[ωB97M-V//PBE0-D3(BJ)] gas-phase reaction InMe3(OH2) → InMe3 + H2O (remark: this method missed its lab check): DH_298 (bond dissociation enthalpy) = 38.3 kJ mol⁻¹, reaction Gibbs free energy at 298 K and 1 bar = 3 kJ mol⁻¹, reaction Gibbs free energy at 500 K and 1 bar = -22 kJ mol⁻¹, reaction Gibbs free energy at 700 K and 1 bar = -46 kJ mol⁻¹